DFT results

TaVN2 in P4/mmm, No. 123
functional: DFT-PBE
remark: not the ground state
density: 10.81 g/cc
average nearest-neighbor distance: 2.144 Å
length of lattice vector a: 3.052 Å
unit cell dimension c: 4.287 Å
average of the 6 shortest interatomic distances from the Ta site: 2.153 Å

cubic BaTiO3, biaxially strained by +2.4% in the (001) plane
functional: DFT-PBE
density: 5.722 g/cc
average nearest-neighbor distance: 2.192 Å
minimum first-shell coordination distance d_min of O: 1.984 Å
d_max from O to its first coordination shell: 2.065 Å
strain along the (001) plane normal: -1.633 %
experiment: unstrained BaTiO3 (cubic, Pm-3m): density 6.017 g/cm³ (above 393 K)